First-principles data

Within r²SCAN+rVV10, ZrO2:(Sc,Cl) in the polar Pca2₁ phase, 3.12% cation-site Sc and 1.56% anion-site Cl (stress-free, one Zr31ScO63Cl SQS, homogeneous ferroelectric reversal along the tetragonal-mediated path) is found to have a mean travel of the anions relative to the cations of 0.587 Å and an effective charge of an anion over its travel of -1.92 e.

Within rev-vdW-DF2//r²SCAN+rVV10, the etch step (*O)3Si(OSi(CH3)3) + HF(g) + HF(g) → (*O)2SiF(OSi(CH3)3) + *OH + HF(g) (HF breaking the Si-O back bond, with a second HF as the proton's relay) on amorphous SiO2 surface with OSiMe3 and OH coverages of 2.1 and 2.1 nm⁻², respectively (Si site with initial Si-O bond lengths of 1.60, 1.60, 1.66 and 1.66 Å, cleavage of the 1.66 Å bond, 1.45 nm² surface cell) (remark: not checked against measurements; a better way to the gas may need less; one patch of a glass that a learned potential made; one site of one small amorphous model; the reference surface relaxed to a lower form) is found to have a desorption energy of the gaseous product of 0.51 eV.

HCOOH on Rh(111) at an initial Cp coverage of 1.3 nm⁻² (surface cell area 1.57 nm²) was studied in r²SCAN+rVV10//rev-vdW-DF2 (remark: the same calculation in rev-vdW-DF2 missed its lab check on clean surfaces; the slab's lower magnetic state isn't used), where its adsorption energy (negative if bound) equals -0.87 eV.

The Mo-Ga pair (Mo_In–Ga_In) in bixbyite In2O3 in Ia-3 (charge +2, spin 1/2, on the In site with 6 O at a mean 2.19 Å and the In site with 6 O at a mean 2.19 Å, about C1 symmetry, nucleus: In with 6 O at 2.14 to 2.34 Å, 3.39 Å from the atom with the most spin) was studied in r²SCAN on HSE06 geometries, where its quadrupole coupling eQVzz/h of ¹¹⁵In equals 177 MHz and its net spin on the atom (in its Voronoi cell) equals 0.003 electrons.

the gas-phase insertion Si(CH3)3(N(CH3)2) + SiHCl → CH3N(CH3)Si(CH3)2SiHClCH3 was studied in transition-state theory with Eckart tunneling on r²SCAN-D4//ωB97X-D3(BJ) (remark: the same calculation in ωB97M-V missed its lab check on rates; may be far slower at low pressure), where its log10 of the rate constant in cm³ molecule⁻¹ s⁻¹ (100 °C, high-pressure limit) equals -20.2, its log10 of the rate constant in cm³ molecule⁻¹ s⁻¹ (200 °C, high-pressure limit) equals -19.3, its log10 of the rate constant in cm³ molecule⁻¹ s⁻¹ (300 °C, high-pressure limit) equals -18.7 and its log10 of the rate constant in cm³ molecule⁻¹ s⁻¹ (400 °C, high-pressure limit) equals -18.2.

Ir at the Si position (Ir_Si) in beta-Si3N4 (charge 0, spin 1/2, about Cs symmetry, nucleus: N with 2 Si at 1.71 Å and 1 Ir at 1.86 Å, 1.86 Å from the atom with the most spin) was studied in HSE06, where its principal ¹⁴N hyperfine value (smallest in size) equals 5.71 MHz, its principal ¹⁴N hyperfine value (middle in size) equals 8.75 MHz, its principal ¹⁴N hyperfine value (largest in size) equals 22.8 MHz and its core-polarization part of the isotropic ¹⁴N hyperfine coupling equals -3.01 MHz.

Within HSE06, Co at the Ga position (Co_Ga) in zinc-blende GaAs in F-43m (charge -1, spin 3/2, about Td symmetry, nucleus: Co with 4 As at 2.42 Å, part of the defect and with the most spin) (remark: transition-metal guests' couplings missed their lab check; the orbital term is left out, and may be large) is found to have an isotropic ⁵⁹Co hyperfine coupling a of -79.1 MHz and an axial ⁵⁹Co hyperfine coupling b (A∥ = a + 2b) of 0.00 MHz.

a parallel bilayer of H-WTe2 on SnS2 midway between AbC AbA and AbC BcB stacking (stacking sequence read from the bottom up, capital letters denote anions, lattice-matched by strain) was studied in HSE06-D3(BJ) on r²SCAN+rVV10 geometries (remark: not checked against measurements; sensitive to the layer spacing, which this method didn't relax), where its energy relative to AbC AbA stacking equals 23.32 meV per unit cell.